First-principles data

r2SCAN+rVV10 gives Sc$_3$AsTe(10$\bar{1}$) surface (P2$_1$/m) a γ$_{surf}$ of 0.91 J/m².
r2SCAN+rVV10, with independent particles gives BaSnSb$_2$ (I4/mcm) a film extinction coefficient at 193 nm of 2.17 and a Re(ñ) of the film at 193 nm of 0.98.
HSE06+D3 predicts that InAsSe$_3$ (Cmc2$_1$) has a ΔH$_f$ of -0.38 eV/atom.
PBEsol, harmonic gives Ir$_3$Ge$_7$ (Im$\bar{3}$m) (element: Ge) a lowest Γ-point optical phonon frequency (PBEsol, negative if imaginary) of 75 cm^-1, a highest zone-centre vibrational frequency in PBEsol neglecting LO–TO splitting of 283 cm^-1, a lowest phonon frequency at cell-doubling q-points (PBEsol, negative if imaginary) of 66 cm^-1, a largest imaginary phonon frequency from PBEsol (shown as negative, 0 if none) of 0 cm^-1, an ω$_{max}$ (PBEsol phonons) of 283 cm^-1 and a mean vibrational frequency calculated with the PBEsol functional of 169 cm^-1.
r2SCAN+rVV10 gives Co₂SmB₂ (I4/mmm, No. 139) a ΔH$_f$ of -0.50 eV/atom.
r2SCAN+U gives Ba$_2$GdCu$_3$O$_6$ (P4/mmm) (remark: with a line 98% as strong at 572 cm⁻¹) a position of the strongest IR band of 334 cm^-1.
r2SCAN meta-GGA gives Y$_3$C$_5$(211) surface (P4/mmm) a vacuum work function of 2.87 eV.
r2SCAN, for the best-conducting or the mean polarisation predicts that AgBiTe$_2$ (R$\bar{3}$m) has a photon energy at which the imaginary part of the interband dielectric function reaches 1 (highest-conductivity polarization or polarization average) of 1.23 eV.
r2SCAN meta-GGA predicts that KLiSi$_2$O$_5$ (P2$_1$) has an elastic shear modulus of 36 GPa and an elastic modulus of 85 GPa.
DFT (PBEsol) predicts that ordered SiTe$_{0.5}$Se$_{0.5}$(11$\bar{1}$) surface (Pm) has a γ$_{surf}$ of 0.27 J/m².
the Bethe-Salpeter equation (on r2SCAN's bands) predicts that K$_4$MgI$_6$ (Im$\bar{3}$m) has a Bethe-Salpeter binding energy E$_b$ of the first singlet exciton of 0.672 eV, an oscillator strength of the first bright exciton along its strongest polarization direction of 6.1 per nm³, a total oscillator strength of the lowest bright exciton of 6.05 per nm³, an energy spacing from the lowest singlet exciton (S$_1$) to the first nondark one of 0.000 meV and a first bright exciton energy above S$_1$ of 0.000 meV.
r2SCAN meta-GGA gives Ta3SnC (Cmcm) an incompressibility of 191 GPa.